First-principles data

Hf0.5Zr0.5O2:Ca (Pca2₁, 3.12% cation-site substitution, 1.56% of O sites vacant for charge balance) ((001) film, ε_xx = ε_yy = -2%, single SQS cell (Zr16Hf15CaO63)) was studied in DFT-LDA (remark: not checked against measurements), where its direction-averaged clamped-strain static permittivity equals 22.0, its film k value (static, out-of-plane, fixed strain) equals 24.5, its ε_∞ (mean) equals 5.27, its static dielectric tensor component ε_11 at fixed strain, with 1 along the long axis a equals 18.9, its κ along b (static, fixed strain) equals 22.7 and its static dielectric constant parallel to the polarization axis c at constant strain equals 24.5.

polar orthorhombic (Pca21) Hf0.5Zr0.5O2 with Al on 6.25% of the cation sites and compensating vacancies on 1.56% of the O sites ((001) film at +2% biaxial strain, one quasi-random Hf15Zr15Al2O63 cell) was studied in DFT-LDA (remark: not checked against measurements), where its direction-averaged clamped-strain static permittivity equals 26.6, its film k value (static, out-of-plane, fixed strain) equals 29.3, its ε_∞ (mean) equals 5.20, its static dielectric tensor component ε_11 at fixed strain, with 1 along the long axis a equals 21.3, its κ along b (static, fixed strain) equals 29.2 and its static dielectric constant parallel to the polarization axis c at constant strain equals 29.3.

tetragonal (P42/nmc) HfO2 with La on 3.12% of the cation sites, Al on 3.12% of the cation sites and compensating vacancies on 1.56% of the O sites (stress-free, one quasi-random Hf30LaAlO63 cell) was studied in DFT-LDA (remark: the same calculation in r2SCAN+rVV10 missed its lab check; the tetragonal cell is distorted, and is tetragonal only on average), where its direction-averaged clamped-strain static permittivity equals 27.4, its minimum principal value of the static relative permittivity tensor at fixed strain equals 24.0, its middle principal static relative permittivity at fixed strain equals 25.9 and its highest principal static relative permittivity at constant strain equals 32.1.

Ge-alloyed polar Pca2₁ Hf0.25Zr0.75O2 with Ge on 6.25% of cation sites (fully relaxed, single Zr23Hf7Ge2O64 SQS) was studied in GGA-PBEsol, where its direction-averaged clamped-strain static permittivity equals 26.8, its static dielectric tensor component ε_11 at fixed strain, with 1 along the long axis a equals 21.4, its κ along b (static, fixed strain) equals 29.7 and its static dielectric constant parallel to the polarization axis c at constant strain equals 29.4.

polar orthorhombic (Pca21) ZrO2 with Pb on 3.12% of the cation sites and compensating vacancies on 1.56% of the O sites (stress-free, one quasi-random Zr31PbO63 cell) was studied in r2SCAN+rVV10, where its direction-averaged clamped-strain static permittivity equals 25.5, its static dielectric tensor component ε_11 at fixed strain, with 1 along the long axis a equals 22.0, its κ along b (static, fixed strain) equals 26.6 and its static dielectric constant parallel to the polarization axis c at constant strain equals 28.0.

Within r²SCAN, Ge-doped tetragonal ZrO2 (P42/nmc) with 6.25% of the cation sites substituted (epitaxial constraint: polar phase (001), biaxial strain +3%, orientation of lowest energy for this phase, 1 SQS, Zr30Ge2O64) (remark: the same calculation in r2SCAN+rVV10 missed its lab check; the tetragonal cell is distorted, and is tetragonal only on average) is found to have a direction-averaged clamped-strain static permittivity of 19.0, a clamped static out-of-plane κ for a fourfold axis lying in the film plane of 20.8, a minimum principal value of the static relative permittivity tensor at fixed strain of 14.7, a middle principal static relative permittivity at fixed strain of 20.7 and a highest principal static relative permittivity at constant strain of 21.6.

Within GGA-PBEsol, m-ZrO2 (P21/c) with Ce on 12.5% of cation sites, arranged so the dopants fill neighbouring cation planes in turn, the planes normal to the polar phase's b axis (Zr28Ce4O64 supercell, cell shape and volume relaxed to zero stress) is found to have a direction-averaged clamped-strain static permittivity of 22.6, a minimum principal value of the static relative permittivity tensor at fixed strain of 19.1, a middle principal static relative permittivity at fixed strain of 23.3 and a highest principal static relative permittivity at constant strain of 25.4.

Within DFT-LDA, the perovskite modification of SrTiO3 ((111) film clamped to the lattice of SrNbO3, space group Cc, pseudocubic axes a ≤ b ≤ c, single domain at 0 K and fixed strain) (remark: the same calculation in r2SCAN+rVV10 missed its lab check; the cell is polar, so this may be a frozen ferroelectric's response; omits the quantum motion that keeps real SrTiO3 non-polar) is found to have a ⟨ε_s⟩ of 148, a through-thickness static relative permittivity of 89.5, a static k-value in the a direction of 87.8, a total (electronic + ionic) dielectric constant along b of 167 and a static relative permittivity along the c axis of 190.

Al/W co-doped tetragonal ZrO2 (P42/nmc) with 12.5% Al and 6.25% W on the cation sites (fully relaxed, single Zr26Al4W2O64 SQS) was studied in DFT-LDA (remark: the same calculation in r2SCAN+rVV10 missed its lab check; the tetragonal cell is distorted, and is tetragonal only on average), where its direction-averaged clamped-strain static permittivity equals 31.0, its minimum principal value of the static relative permittivity tensor at fixed strain equals 20.6, its middle principal static relative permittivity at fixed strain equals 29.9 and its highest principal static relative permittivity at constant strain equals 42.6.

Within DFT-LDA, Zr-doped tetragonal HfO2 (P42/nmc) with 25% of the cation sites substituted (fully relaxed, single Hf24Zr8O64 SQS) (remark: the same calculation in r2SCAN+rVV10 missed its lab check; functionals disagree widely) is found to have a direction-averaged clamped-strain static permittivity of 50.6, a minimum principal value of the static relative permittivity tensor at fixed strain of 18.6, a middle principal static relative permittivity at fixed strain of 65.5 and a highest principal static relative permittivity at constant strain of 67.6.

Mg-doped tetragonal (P42/nmc) ZrO2 with Mg on 3.12% of cation sites and compensating vacancies on 1.56% of O sites (epitaxial constraint: polar phase (001), biaxial strain -1%, orientation of lowest energy for this phase, 1 SQS, Zr31MgO63) was studied in GGA-PBEsol (remark: the same calculation in r2SCAN+rVV10 missed its lab check), where its direction-averaged clamped-strain static permittivity equals 47.0, its clamped static out-of-plane κ for a fourfold axis lying in the film plane equals 63.2, its minimum principal value of the static relative permittivity tensor at fixed strain equals 20.3, its middle principal static relative permittivity at fixed strain equals 56.0 and its highest principal static relative permittivity at constant strain equals 64.7.

Within HSE, gadolinium- and fluorine-doped tetragonal Hf0.5Zr0.5O2 (space group P42/nmc) with Gd on 6.25% of the cation sites and F on 3.12% of the anion sites (fully relaxed, single Hf15Zr15Gd2O62F2 SQS) (remark: the same calculation in r2SCAN+rVV10 missed its lab check; the tetragonal cell is distorted, and is tetragonal only on average) is found to have a direction-averaged clamped-strain static permittivity of 34.9, a minimum principal value of the static relative permittivity tensor at fixed strain of 20.1, a middle principal static relative permittivity at fixed strain of 34.4 and a highest principal static relative permittivity at constant strain of 50.1.

the Sr5Ti4O13 member of the Ruddlesden-Popper homologous series ((001) film at -1% biaxial strain, space group Ccce, the ideal Ruddlesden-Popper cell's axes a ≤ b, single domain at 0 K and fixed strain) was studied in r2SCAN+rVV10 with PBEsol's Born charges and ε∞ (remark: this method missed its lab check), where its ⟨ε_s⟩ equals 116, its through-thickness static relative permittivity equals 57.0, its static k-value in the a direction equals 145, its total (electronic + ionic) dielectric constant along b equals 145 and its static relative permittivity along the c axis equals 57.0.

Within r²SCAN, the polar Pca2₁ phase of HfO2 with 12.5 cat.% Lu and 12.5 cat.% Nb (fully relaxed, single Hf24Lu4Nb4O64 SQS) is found to have a direction-averaged clamped-strain static permittivity of 23.9, a static dielectric tensor component ε_11 at fixed strain, with 1 along the long axis a of 21.0, a κ along b (static, fixed strain) of 26.2 and a static dielectric constant parallel to the polarization axis c at constant strain of 24.5.

Sc-doped tetragonal (P42/nmc) HfO2 with Sc on 6.25% of cation sites and compensating vacancies on 1.56% of O sites (epitaxial constraint: polar phase (111), biaxial strain -1%, orientation of lowest energy for this phase, 1 SQS, Hf30Sc2O63) was studied in DFT-LDA (remark: the same calculation in r2SCAN+rVV10 missed its lab check; the tetragonal cell is distorted, and is tetragonal only on average), where its direction-averaged clamped-strain static permittivity equals 36.2, its strain-clamped static relative permittivity normal to the film, c axis at about 55° to the normal equals 40.3, its minimum principal value of the static relative permittivity tensor at fixed strain equals 20.3, its middle principal static relative permittivity at fixed strain equals 38.8 and its highest principal static relative permittivity at constant strain equals 49.5.

Ti-alloyed polar Pca2₁ Hf0.5Zr0.5O2 with Ti on 12.5% of cation sites ((001) film, ε_xx = ε_yy = +2%, single SQS cell (Hf14Zr14Ti4O64)) was studied in GGA-PBEsol (remark: not checked against measurements), where its direction-averaged clamped-strain static permittivity equals 36.2, its film k value (static, out-of-plane, fixed strain) equals 37.9, its ε_∞ (mean) equals 5.55, its static dielectric tensor component ε_11 at fixed strain, with 1 along the long axis a equals 26.6, its κ along b (static, fixed strain) equals 44.1 and its static dielectric constant parallel to the polarization axis c at constant strain equals 37.9.

Within GGA-PBEsol, a coherent, periodic (001) multilayer of perovskite-phase SrTiO3 and BaTiO3 (1 and 3 cation planes in turn, stress-free, space group Cm, pseudocubic axes a ≤ b, single domain at 0 K and fixed strain) (remark: the same calculation in r2SCAN+rVV10 missed its lab check; functionals disagree over twofold along one direction; the cell is polar, so this may be a frozen ferroelectric's response; omits the quantum motion that keeps real SrTiO3 non-polar) is found to have a ⟨ε_s⟩ of 75.9, an out-of-plane ε_s of 69.2, a static k-value in the a direction of 79.3, a total (electronic + ionic) dielectric constant along b of 79.3 and a static relative permittivity along the c axis of 69.1.

an anatase TiO2 supercell of 8 formula units with 2 Ga and 2 Sb substituting for Ti (most stable configuration found, cell and ions fully relaxed, P2 symmetry, ideal anatase axes (a ≤ b), single-domain response at fixed strain, T = 0 K) was studied in GGA-PBEsol (remark: the same calculation in r2SCAN+rVV10 missed its lab check), where its ⟨ε_s⟩ equals 20.6, its static k-value in the a direction equals 21.8, its total (electronic + ionic) dielectric constant along b equals 21.8 and its static relative permittivity along the c axis equals 18.2.

Within r²SCAN, P21/c HfO2 co-doped with 6.25% La and 3.12% Si on the cation sublattice, charge-compensated by vacancies on 1.56% of O sites (fully relaxed, single Hf29La2SiO63 SQS) is found to have a direction-averaged clamped-strain static permittivity of 18.6, a minimum principal value of the static relative permittivity tensor at fixed strain of 15.5, a middle principal static relative permittivity at fixed strain of 19.0 and a highest principal static relative permittivity at constant strain of 21.3.

erbium- and fluorine-doped TiO2 anatase (1 Er in place of titanium and 1 F in place of oxygen in 8 formula units) (lowest-energy configuration found, relaxed at zero stress, space group Cm, ideal anatase axes a ≤ b, single domain, clamped, 0 K) was studied in GGA-PBEsol (remark: the same calculation in r2SCAN+rVV10 missed its lab check; a very soft mode makes the permittivity uncertain along one axis; functionals disagree over twofold along one direction; functionals disagree on whether it's polar; the cell is polar, so this may be a frozen ferroelectric's response), where its ⟨ε_s⟩ equals 133, its static k-value in the a direction equals 48.3, its total (electronic + ionic) dielectric constant along b equals 325 and its static relative permittivity along the c axis equals 24.4.

Within r²SCAN, the polar Pca2₁ phase of Hf0.5Zr0.5O2 with 6.25 cat.% In and 6.25 cat.% Ta (fully relaxed, single Hf14Zr14In2Ta2O64 SQS) is found to have a direction-averaged clamped-strain static permittivity of 23.9, a static dielectric tensor component ε_11 at fixed strain, with 1 along the long axis a of 20.7, a κ along b (static, fixed strain) of 26.2 and a static dielectric constant parallel to the polarization axis c at constant strain of 24.9.

Within GGA-PBEsol, RP-phase Sr3Ti2O7 with 1 Ba_Sr per 2 f.u. (stress-free, space group Cmmm, the ideal Ruddlesden-Popper cell's axes a ≤ b, single domain at 0 K and fixed strain) (remark: the same calculation in r2SCAN+rVV10 missed its lab check) is found to have a ⟨ε_s⟩ of 180, a static k-value in the a direction of 255, a total (electronic + ionic) dielectric constant along b of 255 and a static relative permittivity along the c axis of 30.2.

Within GGA-PBEsol, HfO2:Sb (Pca2₁, 18.8% cation-site substitution, 4.69% of O sites vacant for charge balance) (fully relaxed, single Hf26Sb6O61 SQS) is found to have a direction-averaged clamped-strain static permittivity of 25.6, a static dielectric tensor component ε_11 at fixed strain, with 1 along the long axis a of 23.0, a κ along b (static, fixed strain) of 26.7 and a static dielectric constant parallel to the polarization axis c at constant strain of 27.2.

rutile TiO2 with 1 N for O and 1 F for O in 16 formula units (lowest arrangement found, stress-free, space group Fmm2, the ideal rutile cell's axes a ≤ b, single domain at 0 K and fixed strain) was studied in GGA-PBEsol (remark: the same calculation in r2SCAN+rVV10 missed its lab check; a very soft mode makes the permittivity uncertain along one axis; functionals disagree over twofold along one direction; functionals disagree on how polar it is; the cell is polar, so this may be a frozen ferroelectric's response; undoped rutile TiO2 comes out much too soft), where its ⟨ε_s⟩ equals 423, its static k-value in the a direction equals 175, its total (electronic + ionic) dielectric constant along b equals 175 and its static relative permittivity along the c axis equals 920.